Calculated properties

compound	symmetry	system	theory	remark	result
TiHf$_{6}$C$_{5}$N$_{2}$	Cm, No. 8	neutral vacancy on the Hf sublattice (VHf) (site 6 of 6), supercell size: 42 atoms	optB86b-vdW	-	electronic density of states near the Fermi level (within about 0.4 eV) 0.185 states/eV per atom
Al$_{6}$Fe$_{6}$CuMn$_{3}$	C2, No. 5	-	DFT (PBEsol)	doubtful	density ρ 6.677 g/cm3; nearest-neighbor distance averaged over all atoms 2.366 Å; a-axis length 4.884 Å; lattice constant b 16.05 Å; lattice constant c 4.884 Å; lattice angle β of the conventional cell 109.5 degrees
In$_{2}$Ni$_{3}$Co$_{3}$	Fmmm, No. 69	-	hybrid DFT (HSE06)	-	magnetic moment 0.80 Bohr magnetons per atom
SnGeBi$_{4}$Se$_{8}$	Cm, No. 8	-	DFT-LDA	-	formation energy -0.30 eV/atom
Pt$_{9}$Fe$_{2}$Cr	P4/mmm, No. 123	-	PBEsol+DMFT	-	theoretical band gap 0.00 eV
YSeF	P63/mmc	(10-10) surface, 7.0 Å film	DFT (PBEsol)	-	CBM depth below vacuum 4.23 eV
Al$_{3}$Cu	I4/mmm, No. 139	Hg-on-Al substitution (HgAl) (site 1 of 2), 1-in-24 replacement	PET-OMat-S (machine-learned potential)	-	substitutional energy 0.58 eV
MgLiCl$_{2}$Br	P2$_{1}$/m, No. 11	-	DFT (PBEsol)	without LO-TO splitting	highest Γ-point phonon frequency 362 cm^-1
TaNiPdAu	F222	-	hybrid DFT (HSE06)	-	bulk modulus K 223 GPa
(110)-oriented Au$_{3}$Pd$_{4}$ surface	Immm, No. 71	d$_{slab}$ = 11.4 Å	hybrid DFT (HSE06)	doubtful: it includes the strain energy of another functional's geometry	E$_{surf}$ 1.16 J/m2
(100)-oriented AuYO surface	P4/nmm, No. 129	d$_{slab}$ = 7.6 Å	HISS+SOC	-	theoretical direct band gap 0.758 eV
θ-Al2Cu	I4/mcm	Zr substituting for Al, 25% Zr	LAK	-	electronic density of states near the Fermi level (within about 0.4 eV) 0.445 states/eV per atom
InRhRuHf	F$\bar{4}$3m, No. 216	neutral vacancy on the Hf sublattice (VHf), supercell size: 32 atoms	DFT (PBEsol)	-	electronic density of states near the Fermi level (within about 0.4 eV) 0.435 states/eV per atom
Al$_{4}$InAsSb$_{4}$	R3m, No. 160	-	DFT (r2SCAN)	-	theoretical maximum bandgap in the neighbourhood of the Fermi energy 0.305 eV; theoretical HOMO-LUMO gap 0.305 eV
Ir3InB	Pm-3m	neutral B vacancy, 40-atom cell	hybrid DFT (HSE06)	-	electronic density of states near the Fermi level (within about 0.4 eV) 0.296 states/eV per atom
sillimanite (Al$_{2}$SiO$_{5}$)	-	C-on-O substitution (CO) (next to 1 Al and 1 Si), 1-in-20 replacement	hybrid DFT (HSE06)	-	a-axis length 7.740 Å; lattice constant b 5.760 Å; lattice constant c 7.539 Å; average bond length at the dopant site (2 nearest neighbors) 1.825 Å; volume change per atom 1.122 %
ZrMnCuS$_{4}$	Imma, No. 74	-	HISS	-	highest spin moment of any atom 4.261 μ_B
Sr3Gd4O9	R3	neutral Gd vacancy (site 2 of 4), 32-atom cell	DFT (PBEsol)	-	total magnetic moment per cell 46 μ_B; highest spin moment of any atom 6.844 μ_B
Nb4Sn3	I4/mmm	(101) surface, 10.6 Å film	DFT-LDA	-	work function Φ 3.95 eV
VGa$_{4}$O$_{8}$	C2/m, No. 12	-	BLYP	-	highest spin moment of any atom 0.978 μ_B
Hf2Ti2GeSi7	C2	neutral Si vacancy (next to 1 Ge, 3 Hf, 4 Si and 2 Ti), 24-atom cell, from the pure elements	PET-OMAD-S (machine-learned potential)	-	defect formation energy 2.38 eV
BaLaAgS3	P21/m	neutral S-on-Ag antisite, 24-atom cell	DFT (r2SCAN)	-	total magnetic moment per cell 1 μ_B; highest spin moment of any atom 0.237 μ_B
Ta₄MoRuC₂N₄	Cm	-	PET-OMAD-S (machine-learned potential)	-	atomic volume 11.4 Å³/atom
Ni$_{2}$Si$_{3}$	P6$_{3}$/mmc, No. 194	neutral vacancy on the Si sublattice (VSi) (6-fold site), 40-atom supercell, Si-rich conditions	DFT (r2SCAN)	-	defect formation energy 2.42 eV
Ga$_{2}$SeS	R$\bar{3}$m, No. 166	N-on-S substitution (NS), 1-in-8 replacement	BEEF-vdW	-	theoretical maximum bandgap in the neighbourhood of the Fermi energy 0.808 eV; theoretical HOMO-LUMO gap 0.000 eV
Hf$_{3}$Al$_{2}$Sr$_{3}$O$_{12}$	R3, No. 146	neutral vacancy on the O sublattice (VO) (site 3 of 4), 40 atoms per supercell, pure elements as reference	vdW-DF2	doubtful: it includes the strain energy of another functional's geometry	defect formation energy 6.95 eV
Ge$_{7}$SSe$_{2}$Te$_{4}$	Cm, No. 8	As-on-Te substitution (AsTe) (site 2 of 4), 1-in-12 replacement	LAK	doubtful: it includes the strain energy of another functional's geometry	substitutional energy 0.36 eV
Si$_{4}$CGe$_{3}$	I$\bar{4}$2m, No. 121	N-on-C substitution (NC), 1-in-8 replacement	PET-MAD-S 1.6 (machine-learned potential)	-	substitutional energy -0.21 eV
tetragonal Zr₄CoAg	P4/mcc, no. 124	(101)-oriented surface, 6.2 Å slab	GAM	doubtful: it includes the strain energy of another functional's geometry	E$_{surf}$ 1.90 J/m2
La$_{2}$AsSe	I4$_{1}$/amd, No. 141	Sb-on-As substitution (SbAs), 1-in-8 replacement	r2SCAN+SOC	doubtful: it includes the strain energy of another functional's geometry	substitutional energy 0.91 eV
Pt$_{4}$VS$_{3}$Se$_{7}$	Cm, No. 8	nanosheet, 1 ML	r2SCAN+D3(BJ)	-	nearest-neighbor distance averaged over all atoms 2.432 Å; height difference Δz between the highest and lowest atoms 3.278 Å; a-axis length 3.597 Å; lattice constant b 30.64 Å
Nb$_{2}$TiN$_{3}$	P$\bar{6}$m2, No. 187	P-on-N substitution (PN) (next to 6 Nb), 1-in-12 replacement	r2SCAN+D3(BJ)-ATM+SOC	-	substitutional energy 3.20 eV